Simulation summary

formula; theory; remark; result
atomic Al adsorbed on Al-terminated Ni2Al3(10-11); rev-vdW-DF2; -; shortest bond between an Al atom of the adsorbate and an Al atom of the surface 2.63 angstrom
Al(CH3CH(CH2)CH3)Cp adsorbed on Al-terminated NiAl(100); rev-vdW-DF2; "an adsorbate's ring lies on the surface, and has nearly left its metal; some starts fell apart, so it may be short-lived"; "shortest bond between an Al atom of the adsorbate and an Al atom of the surface 2.71 angstrom; minimum bond length from adsorbed-species carbon to surface aluminum 2.03 angstrom; longest Al-C bond length in the adsorbate 2.03 angstrom; maximum C–C bond distance in the adsorbate 1.56 angstrom"